Calculations on an O atom (bonded to 4 In at 2.10 to 2.28 Å) in non-crystalline In–Ga–Zn oxide with [In]:[Ga]:[Zn] = 2:1:1 (pristine, quenched model 4) with LAK on r2SCAN geometries (remark: such values missed their lab check; a learned potential made the glass) yield a ¹⁷O quadrupole coupling C_Q (eQV_zz/h) of 3.48 MHz. With LAK on r2SCAN geometries, we obtain for an O atom (bonded to 1 In and 2 Ga at 1.91 to 2.16 Å) in amorphous In-Ga mixed oxide with a molar In-to-Ga ratio of 2:1 (pristine, quenched model 2) (remark: such values missed their lab check; a learned potential made the glass) a ¹⁷O quadrupole coupling C_Q (eQV_zz/h) of 3.71 MHz. With r²SCAN, we obtain for an O atom (bonded to 4 In at 2.10 to 2.18 Å) in amorphous In-Zn mixed oxide with a molar In-to-Zn ratio of 1:1 (pristine, quenched model 2) (remark: such values missed their lab check; a learned potential made the glass; the sign means little, as η is near 1) a ¹⁷O quadrupole coupling C_Q (eQV_zz/h) of 1.49 MHz and an EFG tensor asymmetry of 0.91. With LAK on r2SCAN geometries, we obtain for an O atom (bonded to 3 In; to 4 In without the defect; 2.33 Å from the defect) at an O vacancy (charge 0; the missing O was bonded to 2 In and 1 Zn; nearest metals In at 1.8 Å, Zn at 2.1 Å, In at 2.5 Å, Ga at 3.1 Å and Ga at 3.6 Å) in amorphous InGaZnO4 of low density (5.24 g/cm³) (remark: such values missed their lab check; a learned potential made the glass) a ¹⁷O quadrupole coupling C_Q (eQV_zz/h) of 4.21 MHz. With LAK on r2SCAN geometries, we obtain for an O atom (bonded to 2 Ga; 2.82 Å from the defect) at an O vacancy (charge +2; the missing O was bonded to 3 Ga; nearest metals Ga at 2.4 Å, Ga at 2.5 Å, Ga at 2.6 Å, Ga at 2.8 Å and Zn at 3.0 Å) in amorphous Ga-Zn mixed oxide with a molar Ga-to-Zn ratio of 2:1 (remark: such values missed their lab check; a learned potential made the glass; includes a lasting rearrangement of the glass) a ¹⁷O quadrupole coupling C_Q (eQV_zz/h) of -4.88 MHz. With HSE06 on r2SCAN geometries, we obtain for an O atom (bonded to 2 In and 2 Ga at 1.85 to 2.29 Å) in non-crystalline In–Ga–Zn oxide with [In]:[Ga]:[Zn] = 4:2:3 (pristine, quenched model 4) (remark: such values missed their lab check; a learned potential made the glass) a ¹⁷O quadrupole coupling C_Q (eQV_zz/h) of 3.04 MHz. Calculations on an O atom (neighbours Zn at 1.95 Å (which has 4 O), In at 2.14 Å (6 O), In at 2.17 Å (5 O), In at 2.19 Å (6 O); 2.89 Å from the defect) at an O vacancy holding two H (charge 0; as two H on metals; the missing O was bonded to 2 In and 1 Zn; nearest metals In at 2.1 Å, In at 2.1 Å, Zn at 2.2 Å, In at 3.2 Å and Zn at 3.2 Å) in non-crystalline In–Ga–Zn oxide with [In]:[Ga]:[Zn] = 5:1:3 with r²SCAN (remark: such values missed their lab check; a learned potential made the glass) yield a ¹⁷O quadrupole coupling C_Q (eQV_zz/h) of -1.80 MHz and an EFG tensor asymmetry of 0.68. With LAK on r2SCAN geometries, we obtain for an O atom (bonded to 1 In, 1 Ga and 2 Zn at 1.83 to 2.42 Å) in amorphous In-Ga-Zn oxide (In:Ga:Zn = 3:1:2) (defect-free, quenched sample 6) (remark: such values missed their lab check; a learned potential made the glass; the sign means little, as η is near 1) a ¹⁷O quadrupole coupling C_Q (eQV_zz/h) of 3.23 MHz. With r²SCAN, we obtain for an O atom (bonded to 2 In and 2 Zn at 1.95 to 2.40 Å) in non-crystalline In–Ga–Zn oxide with [In]:[Ga]:[Zn] = 1:1:4 (pristine, quenched model 3) (remark: such values missed their lab check; a learned potential made the glass) a ¹⁷O quadrupole coupling C_Q (eQV_zz/h) of -3.27 MHz and an EFG tensor asymmetry of 0.81. Calculations on an O atom (bonded to 2 In and 2 Zn at 1.99 to 2.22 Å) in non-crystalline In–Ga–Zn oxide with [In]:[Ga]:[Zn] = 2:1:2 (pristine, quenched model 3) with r²SCAN (remark: such values missed their lab check; a learned potential made the glass) yield a ¹⁷O quadrupole coupling C_Q (eQV_zz/h) of 3.56 MHz and an EFG tensor asymmetry of 0.67. With HSE06 on r2SCAN geometries, we obtain for an O atom (bonded to 1 In and 2 Ga; 2.81 Å from the defect) at interstitial H (charge -1; as a hydroxyl; nearest metals Ga at 2.4 Å, Zn at 2.5 Å, In at 3.1 Å, Ga at 3.4 Å and Zn at 3.7 Å) in amorphous In-Ga-Zn oxide (In:Ga:Zn = 1:3:2) (remark: such values missed their lab check; a learned potential made the glass; it may ionize in a larger cell; metals trap two of the electrons, and in HSE06 such forms are almost never as stable as charge +1) a ¹⁷O quadrupole coupling C_Q (eQV_zz/h) of 4.50 MHz. Calculations on an O atom (bonded to 2 In and 1 Ga at 1.83 to 2.18 Å) in amorphous In-Ga mixed oxide with a molar In-to-Ga ratio of 3:1 (pristine, quenched model 1) with LAK on r2SCAN geometries (remark: such values missed their lab check; a learned potential made the glass) yield a ¹⁷O quadrupole coupling C_Q (eQV_zz/h) of 4.20 MHz.